DFT results

ωB97X-D3(BJ) gives gaseous Mo(NtBu)Me2⁺ (doublet, cation of: (tert-butylimido)dimethylmolybdenum) a Mo-N distance of 1.654 Å, a Mo-C distance (center to ligand) of 2.057 Å, a C-Mo-C angle of 109 degrees and a C-Mo-N angle of 101 degrees. ωB97X-D3(BJ) predicts that the protolysis reaction MoF6(g) + (CH3)2NNH2(g) → Mo(CH3N(CH3)NH)F5(g) + HF(g) has a Mo-N distance (new bond in the first product) of 2.01 Å, a Mo-N Mayer bond order (new bond in the first product) of 1.58, a Hirshfeld charge on the Mo in the first product of 0.97 e, a H-F distance (new bond in the second product) of 0.93 Å and a H-F Mayer bond order (new bond in the second product) of 0.97. ωB97X-D3(BJ) gives the gas-phase reaction MoOCl4 + SiH3N(CH3)2 → MoO(N(CH3)2)Cl3 + SiH3Cl a Mo-N distance (new bond in the first product) of 1.86 Å, a Mo-N Mayer bond order (new bond in the first product) of 1.27, a Hirshfeld charge on the Mo in the first product of 0.80 e, a Si-Cl distance (new bond in the second product) of 2.05 Å, a Si-Cl Mayer bond order (new bond in the second product) of 1.13 and a Hirshfeld charge on the Si in the second product of 0.34 e. ωB97X-V gives the gas-phase reaction MoOF4 + Si(NH2)4 → MoO(NHSi(NH2)3)F3 + HF (second reactant: a molecular model of an amino group; surface modeled: silicon nitride) (remark: the new group bends back onto the metal, which a surface may not allow) a Mo-N distance (new bond in the first product) of 1.93 Å, a Mo-N Mayer bond order (new bond in the first product) of 1.10 and a Hirshfeld charge on the Mo in the first product of 0.99 e. ωB97X-D3(BJ) predicts that the gas-phase protolysis MoCl5 + (CH3)3CNH2 → Mo((CH3)3CNH)Cl4 + HCl has a Mo-N distance (new bond in the first product) of 1.85 Å, a Mo-N Mayer bond order (new bond in the first product) of 1.37, a Hirshfeld charge on the Mo in the first product of 0.69 e, a H-Cl distance (new bond in the second product) of 1.28 Å and a H-Cl Mayer bond order (new bond in the second product) of 0.99. ωB97X-D3(BJ) predicts that gaseous Mo(NtBu)Br⁺ (triplet, cation of: bromo(tert-butylimido)molybdenum) has a Mo-N distance of 1.655 Å, a Mo-Br distance of 2.353 Å and a Br-Mo-N angle of 108 degrees. ωB97X-D3(BJ) predicts that the gas-phase proton-transfer reaction MoO2Br2 + N2H4 → MoO2(NH2NH)Br + HBr has a Mo-N distance (new bond in the first product) of 1.94 Å, a Mo-N Mayer bond order (new bond in the first product) of 1.23, a Hirshfeld charge on the Mo in the first product of 0.84 e, a H-Br distance (new bond in the second product) of 1.42 Å and a H-Br Mayer bond order (new bond in the second product) of 0.99. ωB97X-D3(BJ) gives the gas-phase protolysis MoCp(CO)2(NO) + N2H4 → Mo(NH2NH)(CO)2(NO) + CpH a Mo-N distance (new bond in the first product) of 1.99 Å, a Mo-N Mayer bond order (new bond in the first product) of 0.98, a Hirshfeld charge on the Mo in the first product of 0.43 e, a H-C distance (new bond in the second product) of 1.11 Å and a H-C Mayer bond order (new bond in the second product) of 0.92. ωB97X-D3(BJ) gives gaseous Mo(NtBu)2H (name: bis(tert-butylimido)hydridomolybdenum) a Mo-N distance (center to ligand) of 1.722 Å, a Mo-H distance (center to ligand) of 1.734 Å, a H-Mo-N angle of 107 degrees and a N-Mo-N angle of 114 degrees. ωB97X-D3(BJ) predicts that the gas-phase protolysis Mo(N(CH3)2)4 + HCl → Mo(N(CH3)2)3Cl + HN(CH3)2 has a Mo-N distance (reacting bond in the first reactant) of 1.93 Å, a Mo-N Mayer bond order (reacting bond in the first reactant) of 0.96, a Hirshfeld charge on the Mo in the first reactant of 0.64 e, a H-Cl distance (reacting bond in the second reactant) of 1.28 Å and a H-Cl Mayer bond order (reacting bond in the second reactant) of 0.99. ωB97X-D3(BJ) predicts that the product complex of the gas-phase reaction Mo(N(CH3)2)4 + SiH3OH → Mo(N(CH3)2)3(OSiH3) + HN(CH3)2 (singlet; second reactant: a molecular model of a lone silanol, in its smallest model; surface modeled: silica) has a Mo-N distance (bond that the reaction breaks) of 2.46 Å, a Mo-N Mayer bond order (bond that the reaction breaks) of 0.25, a H-O distance (bond that the reaction breaks) of 2.66 Å, a H-O Mayer bond order (bond that the reaction breaks) of 0.00, a Mo-O distance (bond that the reaction forms) of 1.94 Å and a Mo-O Mayer bond order (bond that the reaction forms) of 0.69. ωB97X-D3(BJ) gives the gas-phase reaction MoF6 + SiH3NHSiH3 → Mo(N(SiH3)2)F5 + HF (second reactant: a molecular model of an imide bridge; surface modeled: silicon nitride) a Mo-N distance (new bond in the first product) of 1.88 Å, a Mo-N Mayer bond order (new bond in the first product) of 1.24, a Hirshfeld charge on the Mo in the first product of 1.07 e, a H-F distance (new bond in the second product) of 0.93 Å and a H-F Mayer bond order (new bond in the second product) of 0.97. ωB97X-D3(BJ) gives gaseous Mo(NtBu)2H⁻ (triplet, anion of: bis(tert-butylimido)hydridomolybdenum) (remark: a ground state's spin is unsure) a Mo-N distance (center to ligand) of 1.784 Å, a Mo-H distance (center to ligand) of 1.784 Å, a H-Mo-N angle of 115 degrees and a N-Mo-N angle of 131 degrees. ωB97X-D3(BJ) gives the gas-phase reaction Mo(N(CH3)2)4 + cyclo[CH2SiH2CH2SiH2] → Mo(CH2SiH2CH2SiH2N(CH3)2)(N(CH3)2)3 (second reactant: a molecular model of a carbosilane ring of two Si; surface modeled: a low-k organosilicate) a Mo-N distance (reacting bond in the first reactant) of 1.93 Å, a Mo-N Mayer bond order (reacting bond in the first reactant) of 0.96, a Hirshfeld charge on the Mo in the first reactant of 0.64 e, a Si-C distance (reacting bond in the second reactant) of 1.89 Å, a Si-C Mayer bond order (reacting bond in the second reactant) of 1.03 and a Hirshfeld charge on the Si at the reaction site in the second reactant of 0.34 e. ωB97X-D3(BJ) gives an intermediate of the gas-phase ligand exchange Mo(N(CH3)2)4 + SiH2Cl2 → Mo(N(CH3)2)3Cl + SiH2ClN(CH3)2 (S = 0, old bonds retained and new bonds formed, not on the reaction path) a Mo-N distance (bond that the reaction breaks) of 2.14 Å, a Mo-N Mayer bond order (bond that the reaction breaks) of 0.49, a Si-Cl distance (bond that the reaction breaks) of 2.15 Å, a Si-Cl Mayer bond order (bond that the reaction breaks) of 0.86, a Mo-Cl distance (bond that the reaction forms) of 2.73 Å and a Mo-Cl Mayer bond order (bond that the reaction forms) of 0.41. ωB97X-D3(BJ) predicts that gaseous Mo(NtBu)2Cl⁺ (singlet, cation of: bis(tert-butylimido)chloromolybdenum) has a Mo-N distance (center to ligand) of 1.692 Å, a Mo-Cl distance of 2.236 Å, a Cl-Mo-N angle of 104 degrees and a N-Mo-N angle of 109 degrees.